Simulation summary

Formula; Space group; System; Functional; Remark; Result; experimental value
Bi2Ag3Cs3(100) slab; C2/m; -; r²SCAN; -; specific surface energy 0.15 J m⁻²; -
AlCu4P2; Cm; -; r²SCAN+rVV10; -; cell volume per atom 14.8 Å³/atom; -
CuInO3; Pnma; -; HSE06; -; formation energy -0.90 eV atom⁻¹; -
Sn3TiSb5; P-62m; -; r²SCAN+rVV10; -; net magnetic moment μ 0.00 μB/atom; -
CeSiC2; I-42d; -; HSE06; -; net magnetic moment μ 0.00 μB/atom; -
SrRbSi2NH6F22; P1; -; r²SCAN; -; formation energy -2.32 eV atom⁻¹; -
Ni2Fe; Cmcm; -; r²SCAN; -; formation energy -0.07 eV atom⁻¹; -
HgSe2S4; C2; -; r²SCAN; -; "ρ 4.29 g/cm^3; cohesive energy (E_coh) 2.48 eV atom⁻¹"; -
Ti2BaAs2; I4/mmm; -; r²SCAN; -; theoretical band gap 0.00 eV; -
VFeO3; R-3; -; r²SCAN+U; -; net magnetic moment μ 0.60 μB/atom; VFeO3 (phase not stated): saturation moment per atom = 0.03 μB (4.2 K, at 11 kG, weak net moment, vibrating coil magnetometer)
Y4MnFe2AlO12; P21/c; -; r²SCAN; not an altermagnet, but too close in energy to one to be ranked; "spin polarisation of the current along its most favourable direction 0.00 %; max. AM spin splitting 0.00 eV; mean altermagnetic spin-splitting energy ⟨ΔE⟩ 0.000 eV"; -
IrBeSr2O6; Fm-3m; -; r²SCAN; -; formation energy -2.13 eV atom⁻¹; -
Al2MgO4; Pmn21; -; r²SCAN; -; theoretical smallest direct band-gap energy Eg,dir 4.47 eV; -
HfScYSe5; C2; -; r²SCAN+rVV10; -; cell volume per atom 26.3 Å³/atom; -
AgLiTe; I-4c2; nonmagnetic calculation; r²SCAN+rVV10; -; "ρ 6.11 g/cm^3; cohesive energy (E_coh) 3.03 eV atom⁻¹"; -
AlSc2La3O9; P21/c; -; HSE06; -; theoretical band gap 6.06 eV; -
NiGaTe2; I4/mmm; -; r²SCAN+rVV10; -; net magnetic moment μ 0.00 μB/atom; -
PtY2P2S; R-3m; -; r²SCAN+rVV10; -; formation energy -1.50 eV atom⁻¹; -
Li2Ni2S3O12; C2/c; -; r²SCAN+U; -; formation energy -1.70 eV atom⁻¹; -
Ga2TiO2; Pmma; -; r²SCAN; -; formation energy -1.61 eV atom⁻¹; -
Ba3YInSb4; P212121; -; r²SCAN; -; theoretical band gap 1.28 eV; -
CdI2Cl3(10-1) slab; P-1; -; r²SCAN+rVV10; -; specific surface energy 0.19 J m⁻²; -
BeAl2Ge2As4; R-3m; -; r²SCAN+rVV10; -; theoretical band gap 0.00 eV; -
AlCo7; Im-3m; compare: mixture; RPBE against the same mixture relaxed again; -; RPBE formation energy with respect to the mixture of competing phases 78 meV/atom; -
Ge2TaSe4; Pbam; -; r²SCAN+rVV10; -; theoretical band gap 0.23 eV; -
Sn2Cr2Ti4Ge3; Ibam; -; r²SCAN; -; "modulus of rigidity 75 GPa; elastic modulus 183 GPa"; -
Mn2MgSbN; P4/mmm; -; r²SCAN; -; "maximum local moment m_max 3.69 μB; μ_0M_s 0.00 T; magnitude of the spin polarization at the Fermi level 0.00 %; magnetic energy difference ΔE = E_other − EFM (lowest-energy other order) -315 meV per magnetic atom"; -
MoNiCa2O6; P21/c; -; r²SCAN+U; -; formation energy -2.49 eV atom⁻¹; -
Sn7Co3; Im-3m; -; r²SCAN; -; bulk elastic modulus 104 GPa; -
VMg3O4; P4/mmm; -; r²SCAN+U; -; bulk elastic modulus 172 GPa; -
NiSb3O6; P1; -; r²SCAN+U+rVV10; -; cell volume per atom 14.4 Å³/atom; -
ScFeCaO4; P4122; -; r²SCAN+U; -; formation energy -2.88 eV atom⁻¹; -